First-principles data

1. Ge on Ni's site in amorphous Ni50Ta50, mean over sites: PBEsol on r²SCAN geometries (remark: not checked against measurements; a learned potential made the glass; only 2 sites gave a value) E_sub with μ_Ge and μ_Ni set to the bulk elements -0.17 eV
2. product complex of the vapor-phase ligand redistribution Hf(CH3)Cl3 + Al(CH3)3 → Hf(CH3)2Cl2 + Al(CH3)2Cl, singlet: ωB97X-D3(BJ) Al-Cl internuclear distance for the bond formed in going from reactants to products 2.28 Å, Al-Cl Mayer bond order (bond formed by the reaction) 0.63
3. amorphous InGaZnO_x (In/Ga/Zn molar ratio 2/1/3), Zn atom (bonded to 4 O at 1.96 to 2.04 Å), defect-free, quenched sample 4: HSE06 on r²SCAN geometries (remark: such values missed their lab check; a learned potential made the glass) nuclear quadrupole coupling constant C_Q of ⁶⁷Zn 16.9 MHz
4. hexagonal La2O3 in P-3m1, no. 164, Hf dopant on a La site complexed with a F dopant on an O site (Hf_La–F_O), charge -1, spin 1/2, on the O site with 6 La at a mean 2.73 Å, about C1 symmetry, nucleus: La with 7 O at 2.32 to 2.73 Å, 3.85 Å from the atom with the most spin: HSE06 hybrid DFT (remark: the cell is far too small for this state) Voronoi atomic spin population ρ 0.004 electrons, d-projected spin magnetization within the atom's PAW sphere 0.002 electrons, Nf↑ − Nf↓ in the atom's PAW sphere 0.002 electrons